Task: estimate the MACE-MPA-0 (machine-learned potential) result for PtNi3SiGe3 [Pm] (-3% biaxial strain in the (001) plane, other dimensions held).
Answer: energy difference ΔE with respect to the unstrained lattice 29.23 meV per atom and average in-plane normal stress (+ tensile, − compressive) -12.07 GPa

Q: What does GFN1-xTB (tight binding) give for ordered W0.5Mo0.5S2 [P-6m2] ((0001) in-plane biaxial strain of +2%, no out-of-plane cell relaxation) (remark: doubtful: it relaxed to a cell whose proportions differ from the given one's by over 8%; without LO-TO splitting)?
A: The top zone-centre optical mode is 430 cm^-1.